| formula | space group | case | method | remark | result |
|---|---|---|---|---|---|
| Ag3Zn4Al2 | C2/m | neutral Ag vacancy (next to 2 Ag, 4 Al and 6 Zn), 36-atom cell | HSE06 | - | average DOS within approximately ±0.4 eV of the Fermi level 0.276 states/eV per atom |
| RuPdSi4 | R-3m | neutral Ru-on-Pd antisite, 24-atom cell | PBEsol | - | average DOS within approximately ±0.4 eV of the Fermi level 0.463 states/eV per atom |
| ZrNb<sub>2</sub>Si<sub>2</sub>C<sub>5</sub> | P3m1 | - | OFR2 | - | average DOS within approximately ±0.4 eV of the Fermi level 0.294 states/eV per atom |
| LaZr<sub>2</sub>CrN<sub>4</sub> | P2<sub>1</sub>/m | P<sub>N</sub> (next to 1 Cr), on 1 of 16 sublattice sites | HSE06 | - | average DOS within approximately ±0.4 eV of the Fermi level 0.219 states/eV per atom; spin polarization near the Fermi level -31.37 %; total magnetic moment per cell 12.51 μB; maximum spin magnetic moment on a single atom 2.647 μB |
| Sc<sub>5</sub>Ir<sub>3</sub> | P6<sub>3</sub>/mcm | Sc<sub>Ir</sub> (q = 0), 32-atom simulation cell | MS-B86bl | - | average DOS within approximately ±0.4 eV of the Fermi level 0.861 states/eV per atom |
| Co2NiCu3 | P3m1 | Fe substituting for Cu (site 1 of 6), 16.7% Fe | vdW-DF-cx | - | average DOS within approximately ±0.4 eV of the Fermi level 0.980 states/eV per atom; maximum spin magnetic moment on a single atom 2.327 μB |
| MgPd<sub>2</sub>Ag | P4/mmm | Li<sub>Pd</sub>, on 1 of 16 sublattice sites | HSE06 | doubtful: the average over energy may be far from the value at the Fermi level itself, and can even change the other way | average DOS within approximately ±0.4 eV of the Fermi level 0.218 states/eV per atom |
| PdCu3N | Pm-3m | C substituting for N, 1 in 8 | r2SCAN | - | average DOS within approximately ±0.4 eV of the Fermi level 0.132 states/eV per atom |
| SnSb11 | P3m1 | - | r2SCAN+SOC | - | average DOS within approximately ±0.4 eV of the Fermi level 0.236 states/eV per atom |
| Sr<sub>2</sub>AgB<sub>2</sub>S<sub>6</sub> | C2/m | - | r2SCAN | - | average DOS within approximately ±0.4 eV of the Fermi level 0.125 states/eV per atom |
| fcc palladium | - | Sb<sub>Pd</sub>, on 1 of 27 sublattice sites | LDA | - | average DOS within approximately ±0.4 eV of the Fermi level 1.439 states/eV per atom |
| calcium ruthenium trioxide | Cmcm | - | rMS-RPBEl | doubtful: the cells may be in different spin or electronic states, so their differences needn't come from the stated change | average DOS within approximately ±0.4 eV of the Fermi level 0.635 states/eV per atom |